Calculated properties

## Mg3S2Te (space group P63mc)
HSE06 hybrid DFT results
average volume per atom: 26 Å³ per atom

## Pb2Pt5Sc (space group I4/mmm)
r2SCAN meta-GGA results
density ρ: 14.38 g/cm³
nearest-neighbor distance averaged over all atoms: 2.796 Å
unit-cell edge length a: 3.939 Å
unit cell dimension c: 21.36 Å
mean Pb-site bond distance (CN = 12): 3.522 Å

## Al4Ga2As3Sb3 (space group P3m1)
PET-OMAD-S+D3(BJ) (machine-learned potential) results
E_form: -0.1 eV per atom

## NbCs3O4 (space group Imm2)
LDA+U results
remark: doubtful
reciprocal of the direction-averaged inverse hole effective mass: 4.870 m_e

## Au2PBi (space group I-42d), at the lattice parameters of In2PBi
DFT-LDA results
mean density of states in a window of roughly ±0.2 eV centred on E_F: 0.833 states/eV per atom

## YScInN3 (space group Imm2)
r²SCAN+rVV10 results
remark: doubtful: it includes the strain energy of another functional's geometry
E_form: -1.4 eV per atom

## Ru7NiV2Si6 (space group Fmm2)
MACE-MPA-0 (machine-learned potential) results
average volume per atom: 13 Å³ per atom

## ZnSiO3 (space group Pnma)
PBEsol+U results
reciprocal of the direction-averaged inverse hole effective mass: 2.020 m_e

## Ga2In2As3Sb (space group Cm)
SevenNet-0 (machine-learned potential) results
E_form: -0.2 eV per atom

## CoIrZr (space group Imma), under biaxial strain of -1% in the (010) plane
PET-OMat-S (machine-learned potential) results
average volume per atom: 15 Å³ per atom

## AuCu3-type Pd3Lu
DFT (PBEsol) results
elastic constant C44: 89.42 GPa
Hill-averaged Poisson ratio: 0.313
polycrystalline longitudinal elastic wave velocity v_l: 4.426 km s⁻¹
transverse elastic wave velocity in the polycrystal: 2.310 km s⁻¹
elastic-constant Debye temperature T_D: 303.9 K

## SnV6Sb (space group Pm-3)
r2SCAN meta-GGA results
E_form: -0.2 eV per atom

## Pt2VTiSe8 (space group P2/m), at the lattice parameters of ZrVPt2Se8
HSE06 hybrid DFT results
computed VBM–CBM gap: 0.0 eV

## ordered Sn0.5Ge0.5Se (space group C2/m), +2% [0001] uniaxial strain
DFT (PBEsol) results
computed VBM–CBM gap: 0.0 eV

## AlCd2AgSe4 (space group P1)
HSE06 hybrid DFT results
average volume per atom: 27 Å³ per atom

## TaO2 (space group P21/c)
DFT-LDA results
remark: doubtful: it includes the strain energy of another functional's geometry
E_form: -3.0 eV per atom

## Ru2Sb3 (space group R-3c)
r2SCAN meta-GGA results
E_form: -0.2 eV per atom

## NbMo2Se2Te4 (space group P3m1)
optPBE-vdW results
average volume per atom: 26 Å³ per atom

## SnPbLi2S2Se2 (space group P2), ordered, space group P2, 44% unlike pairs
HSE06 hybrid DFT results
total-energy difference E − E(ordered C2): 5.593 meV per atom

## ilmenite-type ZnTiO3 (space group R-3), +1% biaxial strain in the (0001) plane
DFT (PBEsol) results
remark: doubtful
reciprocal of the direction-averaged inverse hole effective mass: 1.449 m_e

## Ga4SbBi3 (space group R3m)
r2SCAN meta-GGA results
average volume per atom: 31 Å³ per atom

## In2CoFe4 (space group R-3m), -1.5% [0001] uniaxial strain
r2SCAN meta-GGA results
mean density of states in a window of roughly ±0.2 eV centred on E_F: 0.569 states/eV per atom
degree of spin polarisation around E_F: -39.97 %
largest local spin magnetic moment μ_spin: 2.712 μ_B

## B2 PbSe
SCAN results
remark: doubtful
mean density of states in a window of roughly ±0.2 eV centred on E_F: 0.391 states/eV per atom

## cubic NbKO3, +3% strain along [001], no Poisson relaxation
HSE06 hybrid DFT results
remark: doubtful: two programs disagree under PBEsol
extinction coefficient k at 193 nm: 1.481